Calculated properties

compound; symmetry; system; functional; remark; result; experimental value
nickelous oxide (NiO); No. 63; -; HSE06 hybrid DFT; -; largest local magnetic moment (spin contribution) 1.710 μB; NiO (Fm-3m): ordered moment = 1.81 μB (single crystal, for Ni, spin moment gS, neutron diffraction)
NaLaVO4; P4/nmm; -2.25% uniaxial strain along [001]; HSE06 hybrid DFT; not the ground state; "largest local magnetic moment (spin contribution) 0.768 μB; strain energy E_s 1.800 meV/atom; applied uniaxial stress (σ > 0 for tension) -2.042 GPa"; -
RuNO2F6; No. 65; -; r2SCAN+rVV10; -; largest local magnetic moment (spin contribution) 1.822 μB; -
rhombohedral praseodymium orthoaluminate; -; -; optB88-vdW+U+SOC; -; "largest local magnetic moment (spin contribution) 1.859 μB; maximum absolute m_orb over all atomic sites 0.358 μB"; -
OsAlCl6; No. 166; constrained to the OsTlCl6 lattice; r2SCAN+rVV10; -; largest local magnetic moment (spin contribution) 1.760 μB; -
CoPtAl2; No. 4; -; HSEsol; -; largest local magnetic moment (spin contribution) 1.423 μB; -
LiRuF6; No. 149; -; DD-PBE0; -; largest local magnetic moment (spin contribution) 2.362 μB; -
elpasolite Cs2KCuF6; -; -2.4% (111) biaxial strain; HSE06 hybrid DFT; -; "largest local magnetic moment (spin contribution) 1.303 μB; strain energy E_s 4.037 meV/atom; average in-plane normal stress (+ tensile, − compressive) -1.501 GPa"; -